Computed values

With r2SCAN+rVV10, we obtain for cubic GaP(110) grown on trigonal Mg3Nb6O11(11-20) a work of separation of 0.943 J/m^2, a shortest interatomic distance across the interface of 1.95 Å and a dipole-induced potential shift at the interface of 1.17 eV. Calculations on cubic Na2S(111) grown on cubic SrTiO3(100) with r2SCAN+rVV10 yield a work of separation of 1.05 J/m^2, a shortest interatomic distance across the interface of 2.34 Å and a dipole-induced potential shift at the interface of -1.37 eV. With r2SCAN+rVV10, we obtain for Fm-3m Pt(100) on Ia-3 Lu2O3(100) (remark: this method failed a lab check: work of separation) a work of separation of 1.70 J/m^2. Calculations on Ia-3 Lu2O3(110) on Ama2 Sr2SnS4(010), fit 2 with r2SCAN+rVV10 yield a work of separation of 0.972 J/m^2, a shortest interatomic distance across the interface of 2.35 Å and a dipole-induced potential shift at the interface of 0.0700 eV. With r2SCAN+rVV10, we obtain for cubic ZnFe2O4(100) grown on cubic SrS(100) a work of separation of 1.25 J/m^2, a shortest interatomic distance across the interface of 2.35 Å and a dipole-induced potential shift at the interface of 1.75 eV. With r2SCAN+rVV10, we obtain for C2/m SrBi2O4(100) on F-43m YNiSb(110) a work of separation of 0.969 J/m^2, a shortest interatomic distance across the interface of 2.31 Å and a dipole-induced potential shift at the interface of -1.24 eV. Calculations on tetragonal TaO2(110) grown on tetragonal GeO2(100) with r2SCAN+rVV10 (remark: this method failed a lab check: work of separation) yield a work of separation of 1.55 J/m^2. Calculations on cubic CsF(100) grown on cubic Si(100) with r2SCAN+rVV10 yield a work of separation of 0.500 J/m^2, a shortest interatomic distance across the interface of 1.70 Å and a dipole-induced potential shift at the interface of -2.32 eV. With r2SCAN+rVV10, we obtain for F-43m AlAs(110) on Cmc21 ZrGeTe4(010), fit 2 a work of separation of 0.169 J/m^2, a shortest interatomic distance across the interface of 2.81 Å and a dipole-induced potential shift at the interface of 0.181 eV. Calculations on F-43m YNiSb(110) on Fmmm Cs2P3(111) with r2SCAN+rVV10 yield a work of separation of 1.00 J/m^2, a shortest interatomic distance across the interface of 2.16 Å and a dipole-induced potential shift at the interface of 2.10 eV. With r2SCAN+rVV10, we obtain for tetragonal Ni2B(211) grown on orthorhombic NaAlF4(010) (remark: this method failed a lab check: work of separation) a work of separation of 0.411 J/m^2. Calculations on bcc Cr(100) grown on tetragonal Hf3Te2(001) with r2SCAN+rVV10 yield a work of separation of 1.19 J/m^2, a shortest interatomic distance across the interface of 2.68 Å and a ΔΦ (Cr relative to Hf3Te2) of -0.255 eV. Calculations on P63/mmc Zn(0001) on R-3m KSmS2(10-14) with r2SCAN+rVV10 (remark: this method failed a lab check: work of separation) yield a work of separation of 0.627 J/m^2. Calculations on CuAu-type NbIr(101) grown on C49 ZrSi2(001) with r2SCAN+rVV10 yield a work of separation of 3.68 J/m^2, a shortest interatomic distance across the interface of 2.33 Å and a ΔΦ (NbIr relative to ZrSi2) of -0.174 eV. With r2SCAN+rVV10, we obtain for cubic Nb3Pt(111) grown on rhombohedral Ca2AsI(0001) (remark: this method failed a lab check: work of separation) a work of separation of 0.880 J/m^2. With r2SCAN+rVV10, we obtain for Pm-3m VTc(111) on Pm-3m ErMg(110), fit 2 a work of separation of 3.53 J/m^2, a shortest interatomic distance across the interface of 2.52 Å and a ΔΦ (VTc relative to ErMg) of 0.374 eV.